Simulation summary

monoclinic HfO₂(001) hydroxylated to 7.6 bridged OH groups/nm², surface O atom (bonded to H and Hf, and to Zr of the adsorbate; 0.4 Å above the adsorbate-free surface's top heavy atom) beside reacted Zr(NMe2)4 (turned into C8H26N4Zr (with H2 from the slab, on O)), surface coverage 0.95 nm⁻² / PBEsol ΔSCF on r²SCAN+rVV10 geometries (remark: its lab check passed, but had no case like this; other products may be lower) / O 1s binding energy (referenced to the vacuum level of the adsorbate-free surface, calibrated to one measured line): 536.68 eV / O 1s binding energy shift relative to the substrate peak: 1.28 eV